Ga2SeTe2(010) slab (Cc), film 10.5 angstroms in thickness; hybrid DFT (HSE06); conduction band minimum below the vacuum level 4.15 eV
Cs2RbGaF6 (Fm-3m), (110) surface, 12.9 Å film; DFT-PBEsol; conduction band minimum below the vacuum level 1.62 eV